[r2SCAN+D3(BJ)-ATM] CrB-type YSi (Cmcm), -0.8% uniaxial strain along [100]: mean density of states in a window of roughly ±0.2 eV centred on EF = 0.484 states/eV per atom, average electron speed at the Fermi level = 4.712 10⁵ m/s, energy relative to the unstrained structure = 0.691 meV/atom, applied uniaxial stress (σ > 0 for tension) = -1.238 GPa
[HSE03] Si4GeC3 (P-43m), -0.8% biaxial strain in the (001) plane: mean density of states in a window of roughly ±0.2 eV centred on EF = 0.085 states/eV per atom, energy relative to the unstrained structure = 1.705 meV/atom, mean in-plane normal stress in the tension-positive convention = -2.719 GPa
[r2SCAN] CuAu3 (Pm-3m), -1.5% strain applied along the [111] axis: mean density of states in a window of roughly ±0.2 eV centred on EF = 0.304 states/eV per atom, average electron speed at the Fermi level = 9.182 10⁵ m/s, energy relative to the unstrained structure = 0.888 meV/atom, applied uniaxial stress (σ > 0 for tension) = -1.287 GPa
[optB88-vdW] ScGeS (P4/nmm): mean density of states in a window of roughly ±0.2 eV centred on EF = 0.341 states/eV per atom